First-principles data

Crystal  Case  Functional  Remark  Length of the hop over the barrier [Å]  Largest net move of an atom of the glass in the hop over the barrier [Å]  Barrier of that single hop from its shallower side (at coarser settings) [eV]  Barrier of that single hop from its deeper side (at coarser settings) [eV]
amorphous SiO₂ (low density)  one HCl molecule, bottleneck of one cell, ring = 10 Si + 10 O, d(bottleneck center–nearest atom) = 2.72 Å in the unperturbed host, guest–host d_min = 2.35 Å for H···O  r²SCAN+rVV10  the glass is a bond-switching model  5.4  0.0  0.21  0.24
fluorosilicate glass (SiOF) with 7% F (modelled as Si36F8O68)  one HCl molecule, at one cell's bottleneck, in a ring of 8 Si and 8 O atoms, centred 2.35 Å from the nearest atom of the undisturbed glass, closest contact H to O 1.61 Å  r²SCAN+rVV10  the glass is a bond-switching model  4.6  0.4  0.20  0.77
organosilicate glass (SiCOH) with CH2 as a quarter of its bridges (modelled as Si32C16O48H32)  one NH3 molecule, at one cell's bottleneck, centred 1.92 Å from the nearest atom of the undisturbed glass, closest contact H to H 1.93 Å  r²SCAN+rVV10  the glass is a bond-switching model; a lower path may be missing; the top is approximate, as no saddle converged  2.3  1.7  0.09  0.66
amorphous hydrogenated silicon with 10 at.% hydrogen content (simulated as H₁₂Si₁₀₈)  one Ar atom, site: one cell's bottleneck, ring: 11 Si, center to nearest atom of undisturbed glass: 1.8 Å, shortest contact: Ar–H 2.40 Å  r²SCAN+rVV10  a learned potential made the glass; bonds of the glass change  7.3  1.9  1.09  4.43
amorphous Si4O5N2  one N2 molecule, at one cell's bottleneck, in a ring of 7 Si, 3 N and 4 O atoms, centred 2.18 Å from the nearest atom of the undisturbed glass, closest contact N to O 2.36 Å  r²SCAN+rVV10  a learned potential made the glass  7.3  0.2  1.77  2.32
Si₄₂C₁₀O₆₄ model of amorphous silicon oxycarbide containing 9 at.% carbon and no hydrogen  one Ar atom, bottleneck of one cell, ring = 6 Si + 1 C + 5 O, d(bottleneck center–nearest atom) = 1.79 Å in the unperturbed host, guest–host d_min = 2.44 Å for Ar···O  r²SCAN+rVV10  the glass is a bond-switching model  8.1  0.0  3.30  3.31
a-HfSiO₄  one Ar atom, bottleneck of one cell, ring = 4 Hf + 2 Si + 6 O, d(bottleneck center–nearest atom) = 2.01 Å in the unperturbed host, guest–host d_min = 2.61 Å for Ar···O  r²SCAN+rVV10  a learned potential made the glass; the top is approximate, as no saddle converged  5.1  0.3  0.80  1.15
PSG with a 1:8 P:Si atomic ratio (modeled as Si₃₂P₄O₇₄)  one Kr atom, bottleneck of one cell, ring = 9 Si + 1 P + 10 O, d(bottleneck center–nearest atom) = 2.29 Å in the unperturbed host, guest–host d_min = 2.78 Å for Kr···O  r²SCAN+rVV10  the glass is a bond-switching model  6.6  0.3  1.21  1.52
hydrogenated amorphous silicon carbonitride (SiCN:H) with 21% H (modelled as Si46N32C26H28)  one CH4 molecule, at one cell's bottleneck, in a ring of 8 Si, 4 C and 4 N atoms, centred 1.51 Å from the nearest atom of the undisturbed glass, closest contact H to H 1.81 Å  r²SCAN+rVV10  the glass is a bond-switching model; for the intact gas, which may also react with the glass  5.3  0.8  0.27  2.87
amorphous SiCN:H dielectric whose H atomic fraction is 39% (represented by Si₃₆N₂₂C₂₈H₅₄)  one NO molecule, at one supercell's bottleneck, with a closest N–H contact of 2.09 Å and its centre 1.97 Å from the nearest atom of the empty host  r²SCAN+rVV10  the glass is a bond-switching model; the search can miss sites where the gas takes an electron or reacts  1.7  0.5  0.10  0.14
organosilicate glass (SiCOH) with CH3/Si = 1 (Si₂₂C₂₂O₃₃H₆₆ model)  one He atom, at one supercell's bottleneck, with a closest He–H contact of 2.29 Å and its centre 1.64 Å from the nearest atom of the empty host  r²SCAN+rVV10  the glass is a bond-switching model; the top is approximate, as no saddle converged  1.6  1.2  0.01  0.03
porous organosilicate glass (SiCOH) with a CH3:Si ratio of 2:3 (Si₂₇C₁₈O₄₅H₅₄ model)  one H2O molecule, at one supercell's bottleneck, with a closest H–O contact of 2.08 Å and its centre 2.9 Å from the nearest atom of the empty host  r²SCAN+rVV10  the glass is a bond-switching model; a lower path may be missing  6.3  0.1  0.08  0.19
a-TiO₂  one Ne atom, bottleneck of one cell, ring = 5 Ti + 5 O, d(bottleneck center–nearest atom) = 1.64 Å in the unperturbed host, guest–host d_min = 2.23 Å for Ne···O  r²SCAN+rVV10  a learned potential made the glass  4.9  0.2  1.13  1.61
BPSG with an atomic ratio B:P:Si = 3:2:14 (modeled as Si₂₈B₆P₄O₇₅)  one CO molecule, bottleneck in one cell, ring of 7 Si + 1 B + 2 P + 10 O, center 2.2 Å from the closest atom of the pristine glass, closest contact d(C–O) = 2.55 Å  r²SCAN+rVV10  the glass is a bond-switching model  4.0  1.5  0.12  1.58
hydrogenated amorphous silicon carbide (SiC:H) with 42% H (modelled as Si40C44H60)  one Kr atom, at one cell's bottleneck, centred 1.01 Å from the nearest atom of the undisturbed glass, closest contact Kr to H 2.29 Å  r²SCAN+rVV10  the glass is a bond-switching model  6.7  0.7  1.54  3.00
amorphous SiOCN with 11 at.% H (Si₄₀O₄₀N₁₈C₁₀H₁₄ model)  one CO2 molecule, one simulation cell's bottleneck, Si10C3O7 ring, centered 1.48 Å from the closest atom of the pristine glass, closest contact O···H = 2.06 Å  r²SCAN+rVV10  the glass is a bond-switching model; for the intact gas, which may also react with the glass  3.4  1.3  0.20  0.80